Calculated properties

Hf₂ZrTi₅N₈ (R3m, No. 160) by DFT-PBEsol → enthalpy of formation -1.88 eV/atom